{"formula": "CoSn2", "sg": "I4/mcm", "xc": "HSE06", "electronic density of states near the Fermi level (within about 0.2 eV) [states/eV per atom]": 0.244}
{"formula": "Fe6SiC2F6", "sg": "P-31m", "case": "on the lattice of Ti6SiC2F6", "xc": "HSE06", "magnetic moment per atom [Bohr magnetons per atom]": 1.33}
{"formula": "ordered Hf1.5Ti0.5BiAs", "sg": "P3m1", "xc": "PET-OMAD-S (machine-learned potential)", "C44 [GPa]": 97.20, "Poisson's ratio (Hill)": 0.279, "v_L (polycrystal) [km/s]": 4.004, "polycrystalline transverse sound velocity [km/s]": 2.219, "elastic-constant Debye temperature T_D [K]": 265.6}
{"formula": "HfMnCoSn", "sg": "F-43m", "xc": "PBEsol", "K_0 [GPa]": 189}